Within r²SCAN+rVV10, IrMnO4 (P2/m) (remark: doubtful) is found to have a cell volume per atom of 11.1 A^3/atom.
Within GGA-PBEsol, CdCsF6NiRb (F-43m) (collinear AFM, moments changing sign from one (111) plane to the next) is found to have a cell volume per atom of 15.4 A^3/atom.
Within optPBE-vdW, C6H5BrN2 (P-1) (at 4 GPa) (remark: doubtful) is found to have an effective mass of electrons of 1.81 mₑ.
Within HSE, Se8Sn3Ta (P3m1) is found to have a calculated VBM–CBM gap of 0.00 eV.
Within r²SCAN+rVV10, LaCu3Al2 (P6/mmm) is found to have a calculated VBM–CBM gap of 0.00 eV.
Rb3RhH6 (Fm-3m) was studied in PET-OMat-S (machine-learned potential), where its Voigt–Reuss–Hill shear modulus equals 13.13 GPa, its E_Hill equals 32.67 GPa, its C11 equals 44.43 GPa, its C12 equals 9.62 GPa, its C44 equals 10.87 GPa and its ν_VRH equals 0.243.
Sn3Ge2 (Cm) was studied in HSEsol, where its calculated VBM–CBM gap equals 0.00 eV.
C14H16Ag2N6O8 (P-1) (at 4 GPa) was studied in r²SCAN+D3(BJ), where its lowest zone-center optical phonon frequency (negative if imaginary) equals 50.49 1/cm.